Calculated properties

| Formula | Symmetry | Case | Functional | N(E) within ~0.2 eV of E$_F$ [states/eV per atom] | Mean Fermi velocity ⟨v$_F$⟩ [10⁵ m/s] | Degree of spin polarisation around E$_F$ [%] | Maximum atom-resolved spin moment [μ_B] |
|---|---|---|---|---|---|---|---|
| O$_2$V | Fm$\bar{3}$m, cubic | at 6 GPa | DFT (PBE) | 0.662 | 1.444 | 100 | 1.114 |